We ran rev-vdW-DF2 on K2TiN2 [P-3m1, no. 164] ((0001) biaxial strain, ε_∥ = +2.4%, ε_⊥ = 0) and found that its calculated band gap is 0.00 eV. We ran optB88-vdW on Al$_{3}$GaP$_{2}$As$_{2}$ [Amm2] (-2.4% biaxial strain in (010), no Poisson relaxation) and found that its calculated band gap is 1.17 eV. When Sr2Fe2OSe2F2 [I4/mmm] (spins alternating (101) planes) is calculated with r2SCAN, the calculated band gap is 0.90 eV. When Li$_{2}$MgSiS$_{4}$ [Aem2] is calculated with HSE06, the calculated band gap is 0.86 eV. We ran HSE06 on Ru$_{2}$LuBP [Cmcm] and found that its calculated band gap is 0.00 eV. We ran HSE06+D3 on BClBrI [P2$_{1}$/m] ((010) in-plane biaxial strain of +0.5%) and found that its calculated band gap is 4.55 eV. When MoZnF$_{6}$ [P4/mmm] (ordered, space group P4/mmm, 67% unlike pairs) is calculated with TASK, the calculated band gap is 0.33 eV. Experiment gives unstrained HgO (montroydite, Pnma) a band gap of 1.9 eV. When cinnabar-type mercuric oxide (uniaxially strained by +2% along [11-20], zero transverse strain) is calculated with HSE06+D3, the calculated band gap is 2.74 eV. When unstrained Mo2N (phase not stated) is measured, the band gap is 0 eV (a metal, no gap). When dimolybdenum nitride [P4$_{2}$/mnm] (in the unit cell of V$_{2}$N) is calculated with WC, the calculated band gap is 0.00 eV. We ran HSE06 on Al$_{4}$Pt$_{2}$WTi [Pmm2] (-3% biaxial strain in (001), no Poisson relaxation) and found that its calculated band gap is 0.00 eV. When Al$_{7}$GaP$_{2}$As$_{6}$ [Pm] ((100) in-plane biaxial strain of +2%) is calculated with HSE06, the calculated band gap is 1.92 eV. When Ni$_{6}$PtSn [P4/mmm] is calculated with r2SCAN, the calculated band gap is 0.00 eV. We ran HSE06 on Zn$_{4}$Cd$_{2}$MgTe$_{7}$ [R3m] ((0001) in-plane biaxial strain of +0.75%) and found that its calculated band gap is 1.76 eV. We ran vdW-DF3-opt1 on Au$_{3}$Ta$_{2}$ [I4/mmm] (uniaxial [100] strain of +2%) and found that its calculated band gap is 0.00 eV. When Ge2H4O2SSe [Pc] is calculated with r2SCAN+D3(BJ)-ATM, the calculated band gap is 2.53 eV. We ran HSE06 on NiPd$_{2}$Fe$_{3}$ [C2/m] (P = 9 GPa) and found that its calculated band gap is 0.00 eV.